| Crystal | Space group | Case | Method | Remark | Static ε$_{r}$ |
|---|---|---|---|---|---|
| LuInC3N6 | R3 | - | r²SCAN | - | 8.6 |
| Sr2AgAuO4 | C2/m | - | GGA-PBEsol | doubtful | 18.0 |
| YSeO$_{3}$F | P2$_{1}$/m | [100] axis strained uniaxially by -0.75% | r²SCAN | - | 8.0 |
| SrSiTeO$_{6}$ | P$\bar{6}$c2 | - | r²SCAN | - | 8.3 |